Computed values

r²SCAN+SOC gives ScTiRh [P4/nmm] a density of states within about 0.2 eV of the Fermi level of 0.748 states/eV per atom.
SCAN+rVV10 gives Rh$_2$In$_3$ [P-3m1] (-0.8% uniaxial strain along [0001]) a density of states within about 0.2 eV of the Fermi level of 0.612 states/eV per atom, an energy relative to the unstrained cell of 1.204 meV/atom and a uniaxial stress, positive in tension of -1.948 GPa.
BLYP gives Zr$_2$GaN [P6$_3$/mmc] (on the lattice of Ti2GaN) a density of states within about 0.2 eV of the Fermi level of 0.259 states/eV per atom.
rSCAN predicts that SrCaCl$_2$ [R-3m] has a density of states within about 0.2 eV of the Fermi level of 0.377 states/eV per atom and a mean Fermi velocity of 2.584 10⁵ m/s.
DFT-LDA gives TiNiSi [C2/m] a density of states within about 0.2 eV of the Fermi level of 0.735 states/eV per atom.
r²SCAN predicts that VRe [Pm-3m] has a density of states within about 0.2 eV of the Fermi level of 0.428 states/eV per atom, a mean Fermi velocity of 5.268 10⁵ m/s, a Drude plasma energy (mean over directions) of 5.436 eV and a resistivity times mean free path, ρλ (mean over directions) of 10.40 10⁻¹⁶ Ω m².
HSE predicts that D022 VNi3 [I4/mmm] has a density of states within about 0.2 eV of the Fermi level of 0.351 states/eV per atom and a mean Fermi velocity of 4.642 10⁵ m/s.
r²SCAN gives Rh$_2$ZnIn [P4/mmm] (-1% biaxial strain in the (110) plane) a density of states within about 0.2 eV of the Fermi level of 0.307 states/eV per atom, a mean Fermi velocity of 6.447 10⁵ m/s, an energy relative to the unstrained cell of 3.214 meV/atom and a mean in-plane stress, positive in tension of -3.552 GPa.
r²SCAN+SOC predicts that HfTiZn$_4$Al$_2$ [P-6m2] has a density of states within about 0.2 eV of the Fermi level of 0.627 states/eV per atom.
HSE gives LaAuGa$_2$ [R-3m] (+3% biaxial strain in the (0001) plane, other dimensions held) a density of states within about 0.2 eV of the Fermi level of 0.380 states/eV per atom, a mean Fermi velocity of 6.801 10⁵ m/s, an energy relative to the unstrained cell of 26.25 meV/atom and a mean in-plane stress, positive in tension of 5.707 GPa.
vdW-DF2 gives RhNiSb [P4/nmm] a density of states within about 0.2 eV of the Fermi level of 0.227 states/eV per atom.
HISS gives Ir$_3$Pt [P4/mmm] a density of states within about 0.2 eV of the Fermi level of 0.674 states/eV per atom and a mean Fermi velocity of 7.196 10⁵ m/s.
GGA-PBEsol gives GeSiC [P3m1] (at 1.5 GPa) a density of states within about 0.2 eV of the Fermi level of 0.208 states/eV per atom, a Drude plasma energy (mean over directions) of 4.806 eV, a Drude plasma energy (in the basal plane) of 5.035 eV, a Drude plasma energy (along c) of 4.312 eV, a resistivity times mean free path, ρλ (mean over directions) of 17.01 10⁻¹⁶ Ω m² and a resistivity times mean free path, ρλ (in the basal plane) of 16.15 10⁻¹⁶ Ω m².
HSE gives Sc$_2$PAs [R-3m] a density of states within about 0.2 eV of the Fermi level of 0.084 states/eV per atom.
GGA-PBEsol gives niobium monotelluride [P6$_3$/mmc] a density of states within about 0.2 eV of the Fermi level of 0.752 states/eV per atom and a mean Fermi velocity of 4.532 10⁵ m/s.
r²SCAN+SOC predicts that YPd$_2$Sn [Fm-3m] (at 10 GPa) has a density of states within about 0.2 eV of the Fermi level of 0.459 states/eV per atom and a mean Fermi velocity of 5.217 10⁵ m/s.
rVV10 predicts that MnGaGe [P4/nmm] has a density of states within about 0.2 eV of the Fermi level of 0.622 states/eV per atom, a spin polarisation near the Fermi level of -5.41 % and a largest spin moment on one atom of 2.125 μB. When it is measured, the ordered moment is 1.66 μB (Cu2Sb type, for Mn, M(I) site).
rSCAN gives NbVC [P4/nmm] a density of states within about 0.2 eV of the Fermi level of 0.393 states/eV per atom.
GGA-PBEsol predicts that Ge3PbC4 [Pm] has a density of states within about 0.2 eV of the Fermi level of 0.215 states/eV per atom.
GGA-PBEsol gives TiGaSi [Cmcm] (+2.4% biaxial strain in the (001) plane) a density of states within about 0.2 eV of the Fermi level of 0.513 states/eV per atom, an energy relative to the unstrained cell of 11.15 meV/atom and a mean in-plane stress, positive in tension of 4.824 GPa.
rMS-RPBEl predicts that Co$_2$Zn$_2$Ge [P-3m1] has a density of states within about 0.2 eV of the Fermi level of 0.610 states/eV per atom.
HSE predicts that CaCu$_2$P$_4$ [I4/mmm] has a density of states within about 0.2 eV of the Fermi level of 0.205 states/eV per atom.
HSE gives RuNi2Al3 [P4/mmm] a density of states within about 0.2 eV of the Fermi level of 0.234 states/eV per atom, a shear modulus (Hill average) of 110.1 GPa, a Young's modulus (Hill average) of 275.8 GPa, an elastic constant C11 of 306.8 GPa, an elastic constant C12 of 142.7 GPa and an elastic constant C13 of 102.6 GPa.
HSE gives CuAg [Fd-3m] (remark: doubtful) a density of states within about 0.2 eV of the Fermi level of 0.256 states/eV per atom.
r²SCAN predicts that Nb$_2$Mo$_2$CN$_3$ [P2/m] has a density of states within about 0.2 eV of the Fermi level of 0.256 states/eV per atom.
r²SCAN+rVV10 gives CrRh$_2$ [Cmcm] a density of states within about 0.2 eV of the Fermi level of 0.839 states/eV per atom.
HSE12s gives Y2ZrN3 [P-3m1] (at 12 GPa) a density of states within about 0.2 eV of the Fermi level of 0.157 states/eV per atom.
HSE predicts that Ca$_3$Ag$_2$Si [P4/mmm] has a density of states within about 0.2 eV of the Fermi level of 0.416 states/eV per atom.
r²SCAN predicts that LaAgIn$_5$ [P4/mmm] has a density of states within about 0.2 eV of the Fermi level of 0.434 states/eV per atom.
HSE predicts that Ti3RhPt2 [P4/mmm] has a density of states within about 0.2 eV of the Fermi level of 0.777 states/eV per atom.
WC gives Cu$_2$GaZn$_3$ [P-4m2] a density of states within about 0.2 eV of the Fermi level of 0.321 states/eV per atom.
SCAN predicts that YCuAu$_4$ [R3m] has a density of states within about 0.2 eV of the Fermi level of 0.519 states/eV per atom.